[GGA-PBEsol] Ta3Si3C5 [Cm, no. 8]: average nearest-neighbor distance at the 9-coordinate Ta site = 2.465 Å